Simulation summary

At the HSE level, a Ti_Hf center in C₃HfNbW in P3m1, no. 156 (1 in 4) shows a DOS within ~0.4 eV of EF of 0.229 states/eV per atom.
According to r²SCAN, In₂NiPd in Fm3̄m, no. 225 has a DOS within ~0.4 eV of EF of 0.414 states/eV per atom.
According to TASK, CuFe₈MnNi₂Pd₄ in I4/mmm, no. 139 has a DOS within ~0.4 eV of EF of 0.643 states/eV per atom, a spin polarization ratio near the Fermi energy of -60.98 % and a largest atomic spin magnetic moment of 3.405 μB.
According to GFN1-xTB (tight binding), a neutral Se_I center in IMo₃Se₃ in R3̄, no. 148 (28-atom cell) has a DOS within ~0.4 eV of EF of 1.123 states/eV per atom.
At the rev-vdW-DF2 level, Nb₃S₂ in I4/mmm, no. 139 shows a DOS within ~0.4 eV of EF of 0.558 states/eV per atom.
At the r²SCAN level, a F_N center (next to 3 Mo and 3 Ru) in Mo₂N₄RuTi in P3̄m1, no. 164 (1 in 16) shows a DOS within ~0.4 eV of EF of 0.516 states/eV per atom.
At the GGA-PBEsol level, Ti substituting for Pt in Pt2B in P63/mmc (1 in 16) shows a DOS within ~0.4 eV of EF of 0.526 states/eV per atom.
According to r²SCAN+D3(BJ)+SOC, NbSi₈Ta₂W in P2/m, no. 10 has a DOS within ~0.4 eV of EF of 0.223 states/eV per atom.
According to r²SCAN, a neutral V_Cu center (site 2 of 2) in Al₂CuYb in C2/m, no. 12 (36-atom cell) has a DOS within ~0.4 eV of EF of 0.383 states/eV per atom.
According to HSE, CuRhTi in I4mm, no. 107 has a DOS within ~0.4 eV of EF of 0.253 states/eV per atom.
According to GGA-PBEsol, a neutral V_Cu center in Al₃Cu₂Sc in P6/mmm, no. 191 (36-atom cell) has a DOS within ~0.4 eV of EF of 0.315 states/eV per atom.
At the r²SCAN level, Sc₄Se₃Si in I4/mmm, no. 139 shows a DOS within ~0.4 eV of EF of 0.389 states/eV per atom.
At the r²SCAN+rVV10 level, Fe substituting for Ti (site 4 of 7) in HfTi7C4N4 in R3m (14.3% Fe) shows a DOS within ~0.4 eV of EF of 0.330 states/eV per atom, a spin polarization ratio near the Fermi energy of -21.65 %, a M_tot per cell of 1.021 μB and a largest atomic spin magnetic moment of 1.135 μB.
At the LDA level, HfSi₄Ti₅ in P4/m, no. 83 shows a DOS within ~0.4 eV of EF of 0.765 states/eV per atom.
At the rVV10 level, a Te_S center in 2H-tantalum disulfide (1 in 16) (remark: doubtful: the cells may differ in a second way, such as a distortion that only some of them made, so their differences needn't come from the stated change) shows a DOS within ~0.4 eV of EF of 0.640 states/eV per atom.
According to BEEF-vdW, a Zr_Ti center in C₃GaNb₂Ti₂ in P6₃/mmc, no. 194 (25% Zr) has a DOS within ~0.4 eV of EF of 0.455 states/eV per atom.
According to MS-B86bl, MoTe₈VW₂ in Pmm2, no. 25 has a DOS within ~0.4 eV of EF of 0.368 states/eV per atom, a spin polarization ratio near the Fermi energy of -14.68 % and a largest atomic spin magnetic moment of 1.057 μB.
At the WC level, lead dioxide in Pnma, no. 62 (remark: doubtful: the average over energy may be far from the value at the Fermi level itself, and can even change the other way) shows a DOS within ~0.4 eV of EF of 0.565 states/eV per atom.
According to GGA-PBEsol, Ru2B3 in P63/mmc has a DOS within ~0.4 eV of EF of 0.217 states/eV per atom.
According to vdW-DF-C09, Al₃Au₂HfPtZr₂ in Amm2, no. 38 has a DOS within ~0.4 eV of EF of 0.436 states/eV per atom.
According to r²SCAN+D3(BJ), a Te_Se center in 2H-niobium diselenide (1 in 16) (remark: doubtful: the cells may differ in a second way, such as a distortion that only some of them made, so their differences needn't come from the stated change) has a DOS within ~0.4 eV of EF of 0.645 states/eV per atom.
At the LDA level, P substituting for As in BaInAs in Pnma (12.5% P) shows a DOS within ~0.4 eV of EF of 0.223 states/eV per atom.
At the GGA-PBEsol level, a Hf_Sc center (14-fold site) in Rh₄Sc₃Zn in R3̄m, no. 166 (1 in 12) shows a DOS within ~0.4 eV of EF of 0.299 states/eV per atom.
At the GGA-PBEsol level, a W_Ir center in A15 IrNb₃ (1 in 8) shows a DOS within ~0.4 eV of EF of 0.759 states/eV per atom.